First-principles data

PBE+D3(BJ) run on KP2BiSe6 (space group P21) finished: calculated band gap = 1.79 eV